DFT results

| Formula | Functional | Remark | log₁₀ of the forward rate constant kf (s⁻¹) at 200 °C | log₁₀ of the forward rate constant kf (s⁻¹) at 300 °C | log₁₀ of the forward rate constant kf (s⁻¹) at 400 °C | Common logarithm of the rate constant of the back reaction in s⁻¹ per site, at 300 °C and unit coverages | log10 of the probability of reaction per surface impingement from the gas at 300 °C |
|---|---|---|---|---|---|---|---|
| elementary step AlHCl2* → AlCl2* + H* on D0₂₃-type ZrAl3(110) with Al termination | harmonic transition-state theory on r2SCAN+rVV10//rev-vdW-DF2 | the same calculation in rev-vdW-DF2 missed its lab check on barriers | 9.9 | 10.6 | 11.1 | 11.7 | 0.0 |